Computed values

[HSE06] Li2CdGeS4 [Pmn21], (110) surface, 10.2 Å film: theoretical minimum direct band gap = 3.713 eV [lab value: bulk Li2CdGeS4 (Pmn21): band gap 3.1 eV]
[HSE06] rhombohedral Ga4CoIr2 [#166], neutral iridium-on-cobalt antisite, periodic cell with 28 atoms: density of states N(E) averaged over approximately EF ± 0.4 eV = 0.374 states/eV per atom
[r2SCAN] TaRu5 [P-62m], (10-10) surface, 12.3 Å film: workfunction = 4.49 eV
[r²SCAN+SOC] bcc gold(311) surface, 3.4-Å-thick slab (remark: doubtful: it includes the strain energy of another functional's geometry): γ_surf = 1.14 J m⁻² [lab value: Au (fcc, Fm-3m): mean surface energy 1.4 J/m² (solid surface tension)]
[r²SCAN+rVV10] BeP2 [C2/c], In substituting for P (site 2 of 5), 1 in 32: substitutional energy = 2.40 eV
[r2SCAN] zircon lutetium orthovanadate, scandium dopant on a lutetium site, 1/8 substitution: substitutional energy = 0.74 eV
[DD-r²SCANH] ilmenite-type LiNbO3 [R-3]: theoretical maximum bandgap in the neighbourhood of the Fermi energy = 6.498 eV, theoretical HOMO-LUMO energy gap ΔEHL = 6.498 eV [lab value: LiNbO3 (ferroelectric, R3c): optical gap 3.78 eV (direct, optical absorption)]
[SOGGA] TiCo2Si, (110) film, about 8 Å thick, with Ni for the outermost Co (remark: doubtful): magnetization M = 0.22 μB per atom
[r2SCAN] monoclinic NiCu2Co2 [#12]: incompressibility = 187 GPa
[PBEsol] trigonal Al4N3P [#156], selenium dopant on a phosphorus site, 1/4 substitution: density of states N(E) averaged over approximately EF ± 0.4 eV = 0.128 states/eV per atom
[r²SCAN+SOC] hexagonal Ga3Pd2Ca3Ge(10-10) surface [#189], 18.8-Å-thick slab (remark: doubtful: it includes the strain energy of another functional's geometry): γ_surf = 0.97 J m⁻²
[HISS+SOC] hexagonal lanthanum oxide(10-11) surface, 5.9-Å-thick slab: electron affinity χ = 0.94 eV [lab value: La2O3 (P-3m1): electron affinity 1.9 eV]